Ga2Al4N5P (space group P3m1, #156), +2.25% isotropic strain within the (11-20) plane by PET-OMat-S (machine-learned potential) -> volume 12.7 Å³/atom
Au2ZnGeSe4 (space group I-42m) by r²SCAN+SOC -> volume 24.5 Å³/atom
vanadium digermanide (space group I4/mmm, #139), under +5.4% shear between [001] and [110] by HSE12s+SOC (remark: without LO-TO splitting) -> highest zone-center phonon frequency 276 cm-1
MoGeO2 (space group R-3m, #166), -3% strain along [11-20], no Poisson relaxation by WC -> mean Fermi velocity 6.305 10⁵ m/s
GeAs2Te4 (space group R-3m, #166), (0001) plane strained biaxially by +2.4%, remaining dimensions unchanged by LDA -> computed smallest direct gap 0.227 eV
AgPd5Al4 (space group P4/mmm, #123) by r²SCAN+rVV10 -> formation energy -0.78 eV/atom
Pd5ZnAs (space group P4/mmm, #123), with the lattice vectors of Pd5ZnP by r²SCAN -> mean distance to the nearest neighbour 2.532 Å, mean distance from the As site to its 8 nearest neighbours 2.456 Å
In3Al2P4Sb (space group Imm2, #44), ε_[100] = -0.8%, uniaxial by SevenNet-0 (machine-learned potential) -> energy relative to the unstrained cell 0.364 meV/atom, uniaxial stress, positive in tension -0.565 GPa
Mg2SnPbS2Se2 (space group Cm, #8), ε_[001] = +1%, uniaxial by HSE06 -> computed band gap 1.55 eV
sodium hexafluorostannate (space group P-31m, #162) by r²SCAN -> density 3.822 g/cm³, mean distance to the nearest neighbour 2.045 Å, lattice constant a 5.430 Å, lattice constant c 4.741 Å, mean distance from the Na site to its 6 nearest neighbours 2.277 Å; vs observed: Na2SnF6 (tetragonal): density = 3.64 g/cm³
VRu2Zn (space group Fm-3m), at 10 GPa by PBEsol (remark: without LO-TO splitting) -> highest zone-center phonon frequency 256 cm-1
B2AsSb (space group R3m, #160) by PBEsol -> volume 15.7 Å³/atom
V5Cr (space group P4/mmm, #123), with the lattice vectors of Ta5Cr by r²SCAN (remark: doubtful) -> density of states within about 0.2 eV of the Fermi level 1.218 states/eV per atom, spin polarisation near the Fermi level -13.69 %, largest spin moment on one atom 3.384 μB
Sn2SiGeO8 (space group I-4m2, #119) by PBEsol -> static dielectric constant 14.6
AgPtCu (space group P4/nmm) by HSE06 -> computed band gap 0.00 eV
La2AgIn3 (space group Cm, #8) by r²SCAN+SOC -> density of states within about 0.2 eV of the Fermi level 0.667 states/eV per atom
Hg2Zn2Se3Te (space group Cm, #8) by r²SCAN -> lowest optical phonon at the zone centre (negative if imaginary) 20.14 cm⁻¹
Mo6B3C (space group Amm2, #38), (001) plane strained biaxially by -1.5%, remaining dimensions unchanged by SevenNet-0 (machine-learned potential) -> energy relative to the unstrained cell 12.03 meV/atom, mean in-plane stress, positive in tension -11.61 GPa
Zr3TaV4Ge4 (space group I4mm, #107) by HISS -> density of states within about 0.4 eV of the Fermi level 0.276 states/eV per atom
Ba2SrWO6 (space group Fm-3m), on the lattice of Ba2CaWO6 by HSE06 -> computed smallest direct gap 4.471 eV
Ba2CdH6 (space group Fm-3m, #225) by HSE06 -> mean electron effective mass 0.44 m_e
Al3BP3Sb (space group Amm2, #38) by PET-MAD-S 1.6 (machine-learned potential) -> formation energy -0.39 eV/atom
TiOs2Sn (space group Fm-3m, #225) by WC -> computed band gap 0.00 eV
CaZnCuGe2 (space group I-4m2) by SevenNet-0 (machine-learned potential) -> lowest optical phonon at the zone centre (negative if imaginary) -38.10 cm⁻¹
Cd3Zn2Se3STe (space group Cm), +2% uniaxial strain along [010] by PBEsol -> energy relative to the unstrained cell 1.708 meV/atom, uniaxial stress, positive in tension 1.050 GPa
Zr2AuGa (space group P4/mmm, #123) by HSE06 -> density of states within about 0.2 eV of the Fermi level 0.648 states/eV per atom, mean Fermi velocity 4.552 10⁵ m/s
ordered Cs0.5Li0.5S (space group Imm2, #44) by PBEsol -> formation energy -0.87 eV/atom
V5Al (space group Cmmm, #65) by rMS-RPBEl -> volume 13.7 Å³/atom
Hf3Au (space group Pm-3n, #223) by HSE06 -> lowest optical phonon at the zone centre (negative if imaginary) 75.16 cm⁻¹
Sc2SiGe (space group Amm2), +2.25% shear strain between [010] and [001] by PBEsol -> lowest optical phonon at the zone centre (negative if imaginary) 149.3 cm⁻¹
ZrHf2NbN4 (space group P4/mmm, #123) by PBEsol -> elastic constant C33 616.2 GPa, elastic constant C44 115.6 GPa, Poisson's ratio (Hill average) 0.261, longitudinal speed of sound in a polycrystal 6.791 km/s, transverse speed of sound in a polycrystal 3.863 km/s, elastic Debye temperature 569.9 K
ordered BeSe0.5Te0.5 (space group I-42d, #122) by B3PW91 -> computed band gap 3.39 eV